First-principles data

Calculations on PbSnSSe in P-6m2 (at 0.5 GPa) with r2SCAN+rVV10 yield a mean atomic volume of 34.3 Å³/atom.

Calculations on HfTi₃Si₃Ge in Pm (+2% uniaxial strain parallel to [001]) with DFT (PBE) yield a unit cell dimension a of 5.089 angstrom, a b lattice parameter of 3.680 angstrom, a cell length c of 6.825 angstrom, a density ρ of 6.223 g/cm³, a mean NN distance of 2.535 angstrom and a minimum first-shell coordination distance d_min of Si of 2.413 angstrom.

Calculations on BaZrO₃ in I4/mcm (cell parameters taken from SrZrO₃) with DFT (PBE) yield a mean NN distance of 2.214 angstrom and a mean Ba-site bond distance (CN = 8) of 2.840 angstrom.

With DFT (PBEsol), we obtain for Al2HfCN2 in I4/mmm a ΔHf of -1.06 eV per atom.

Calculations on CuZn2Mn9O16 in C2 with DFT (r2SCAN) yield a highest spin moment of any atom of 4.400 Bohr magnetons.

Calculations on Ge2Sb2SeTe4 in Cm (-1.6% biaxial strain in the (001) plane) with DFT (PBEsol) yield an elastic strain energy of 5.534 meV atom⁻¹ and a direction-averaged in-plane stress σip (positive for tension) of -1.871 GPa.

With DFT (PBE), we obtain for Pb₂ZrSnO₆ in Pmm2 (-0.75% uniaxial strain parallel to [100]) (remark: doubtful) a mh* (harmonic average over directions) of 1.315 m_e.

With Tersoff (force field), we obtain for SiGe in R-3m (under biaxial strain of -1.5% in the (11-20) plane, other dimensions fixed) an elastic strain energy of 6.620 meV atom⁻¹ and a direction-averaged in-plane stress σip (positive for tension) of -3.435 GPa.

With PET-MAD-S 1.6+D3(BJ) (machine-learned potential), we obtain for Al₂TeSe in R3m a mean atomic volume of 27.9 Å³/atom.

When CsCl (Pm-3m) at ambient pressure is measured, the static permittivity is 7.2 (infrared reflectivity oscillator fit). Calculations on B2 CsCl (2 GPa) with DFT (LDA) yield an ε(0) of 6.5.

With PBE0, we obtain for α-HAlO₂ a calculated lowest direct band-gap energy E_dir of 8.458 eV.

Calculations on Rb4TiSe4 in P-43m with DFT (PBEsol) yield a Hill-averaged shear modulus GH of 7.56 GPa, a Hill Young's modulus EH of 19.47 GPa, a stiffness matrix element C11 of 30.54 GPa, a stiffness matrix element C12 of 7.66 GPa and a stiffness matrix element C44 of 5.69 GPa.

With rev-vdW-DF2, we obtain for LaZn₃Si₂ in P6/mmm (starting from the P63/m structure) a density of states within about 0.4 eV of the Fermi energy of 0.468 states/eV per atom.

With r2SCAN+rVV10, we obtain for Bi₄SeS in P3m1 a density of states within about 0.4 eV of the Fermi energy of 0.405 states/eV per atom.

With PET-OMAD-S+D3(BJ) (machine-learned potential), we obtain for InGa3Se3S in P3m1 (remark: without LO-TO splitting) a maximum zone-center phonon frequency (no LO-TO splitting) of 313 1/cm.

With hybrid DFT (HSE06), we obtain for Pb₃CdSSe₃ in R3m (biaxial ε∥ = +2%, (0001) plane) a calculated band gap of 0.87 eV.

Measurements on unstrained TiO2 (rutile, P42/mnm) find a highest zone-centre phonon of 826 cm⁻¹ (single crystal, B2g mode). Calculations on TiO₂ in P4₂/nmc (cell parameters taken from HfO₂) with DFT (PBEsol) (remark: without LO-TO splitting) yield a maximum zone-center phonon frequency (no LO-TO splitting) of 577 1/cm.

In experiments on unstrained SiC (alpha, wurtzite, P63mc), the electron mass is 0.6 m_e (300 K). With PBE+D3(BJ), we obtain for 14H-SiC in P3m1 (+0.8% biaxial strain in the (0001) plane) a me* of 0.46 m_e.

With RPBE, we obtain for Y2Fe2AlSb in Amm2 a density of states within about 0.2 eV of the Fermi energy of 0.982 states/eV per atom, a spin polarisation near the Fermi level of -9.41 % and a highest spin moment of any atom of 1.931 Bohr magnetons.

Calculations on Cs₃BrI₂ in P4/mmm (biaxial ε∥ = +1%, (001) plane) with LAK yield a mh* (harmonic average over directions) of 1.143 m_e.

Calculations on LaGa₂ in P6/mmm (biaxial ε∥ = -1.5%, (0001) plane) with PET-OMat-S (machine-learned potential) (remark: without LO-TO splitting) yield a maximum zone-center phonon frequency (no LO-TO splitting) of 249 1/cm.

With hybrid DFT (HSE06), we obtain for Ga₂Al₂Sb₃As in R3m (biaxial ε∥ = +0.5%, (11-20) plane) (remark: doubtful: it includes the strain energy of another functional's geometry) an elastic strain energy of 3.446 meV atom⁻¹.

Calculations on Ba₃CaH₈ in Pm-3m with PET-MAD-S 1.6+D3(BJ) (machine-learned potential) yield a compression modulus of 30 GPa.

With optB88-vdW, we obtain for WMoGeSi₃ in Amm2 (remark: doubtful) a density of states within about 0.2 eV of the Fermi energy of 0.117 states/eV per atom.

Calculations on AgAlS₂ in P3m1 (-1% uniaxial strain parallel to [1-100]) with DFT (PBEsol) (remark: without LO-TO splitting) yield a maximum zone-center phonon frequency (no LO-TO splitting) of 449 1/cm.

Calculations on B2 TiRu in Pm-3m (biaxial ε∥ = +1.6%, (110) plane) with DFT (r2SCAN) (remark: without LO-TO splitting) yield a maximum zone-center phonon frequency (no LO-TO splitting) of 225 1/cm.

Calculations on InAlN₂ in I-42d with optB88-vdW (remark: doubtful: it includes the strain energy of another functional's geometry) yield a relative energy vs. the P-6m2 polymorph of -381.4 meV atom⁻¹.

Experimentally, unstrained GaAs (ZnS type, F-43m) has a band gap of 1.35 eV (298 K). Calculations on GaAs in P6₃mc (cell parameters taken from GaP) with hybrid DFT (HSE06) yield a calculated lowest direct band-gap energy E_dir of 1.820 eV.

When unstrained KTa0.5Nb0.5O3 (alloy) is measured, the band gap is 3.6 eV. Calculations on K₂TaNbO₆ in P4mm (biaxial ε∥ = -2%, (001) plane) with GW (G0W0 from PBE) yield a calculated band gap of 3.07 eV.

With PET-OMat-S (machine-learned potential), we obtain for TiWN₂ in R-3m a mean atomic volume of 10.0 Å³/atom.

With DFT (PBEsol), we obtain for Sr₂HfZrO₆ in I4/m a lowest Γ-point phonon frequency excluding acoustic modes (imaginary reported as negative) of -78.16 1/cm, a one-third of the trace of the high-frequency dielectric tensor of 4.561, a mean long-wavelength refractive index of 2.136 and an extraordinary minus ordinary refractive index of 0.034.

Calculations on K2NiF4-type Ba₂ZrS₄ (biaxial ε∥ = -0.5%, (001) plane) with DFT (LDA) yield a calculated lowest direct band-gap energy E_dir of 0.432 eV.